Simulation summary

rev-vdW-DF2//r²SCAN+rVV10 run on aminated monoclinic HfO₂(001), with 3.8 bridging NH₂ and 3.8 bridging OH per nm², etch step *Hf + *NH2 + HF(g) + NH3(g) → *Hf-F + NH3(g) + NH3(g) (HF turning NH2 into NH3, with NH3 as the proton's relay), 1.06 nm² cell (remark: not checked against measurements; a better way to the gas may need less; the surface is metastable, as it has a lower form) finished: desorption energy of both gaseous products = 1.47 eV
rev-vdW-DF2//r²SCAN+rVV10 run on a-SiO₂, surface OH number density = 4.1 per nm², etch step (*O)SiF3 + HF(g) + HF(g) → *OH + HF(g) + SiF4(g) (HF breaking the last Si-O back bond, with a second HF as the proton's relay; once the site has reacted with 2 HF), at a site where one Si atom starts bonded to F at 1.56, F at 1.57, F at 1.57, O at 1.60 Å, 1.45 nm² cell (remark: not checked against measurements; a better way to the gas may need less; one patch of a glass that a learned potential made; one site of one small amorphous model; the surface is metastable, as it has a lower form) finished: desorption energy of both gaseous products = 0.72 eV
r²SCAN+rVV10 run on slab of AlN(0001) with H₂O on one quarter of the topmost Al atoms and OH on all the others, etch step *Al + *OH + HF(g) + NH3(g) → *Al-F + H2O(g) + NH3(g) (HF turning OH into H2O, with NH3 as the proton's relay), 1.00 nm² cell (remark: not checked against measurements; a better way to the gas may need less; other bonds change too; the polar slab has an unscreened field; the surface is metastable, as it has a lower form) finished: desorption energy of both gaseous products = 1.45 eV
RPBE//r²SCAN+rVV10 run on a-Al₂O₃, surface OH number density = 7.2 per nm², etch step *Al + *OH + HF(g) + H2O(g) → *Al-F + H2O(g) + H2O(g) (HF turning OH into H2O, with H2O as the proton's relay), 1.11 nm² cell (remark: not checked against measurements; a better way to the gas may need less; one patch of a glass that a learned potential made; the surface is metastable, as it has a lower form) finished: desorption energy of both gaseous products = 0.07 eV